Formula, Symmetry, Functional, Result
CaMgAu, "P-62m, #189", DFT-r2SCAN, 5d orbital population per Au atom (occupied states) 9.8; centroid of the occupied Au 5d PDOS (EF = 0) -4.99 eV
monoclinic Rb2KScF6, -, DFT-r2SCAN, 4p orbital population per Rb atom (occupied states) 6.0; occupied Rb 4p band center relative to the valence band maximum -6.79 eV; 3p orbital population per K atom (occupied states) 6.0; occupied K 3p band center relative to the valence band maximum -8.96 eV; 3d orbital population per Sc atom (occupied states) 1.0; occupied Sc 3d band center relative to the valence band maximum -1.39 eV